At the PBE level, SnBi2PbO6 (P4/mmm, #123) shows a crystal density of 8.401 g/cm³, a nearest-neighbor distance averaged over all atoms of 2.359 Å, an a-axis length of 4.362 Å, a unit-cell parameter c of 8.724 Å and an average of the 6 shortest interatomic distances from the Bi site of 2.181 Å.